Zr6PdZn (#200) | r2SCAN meta-GGA | site moments (Zr): 0.06 μB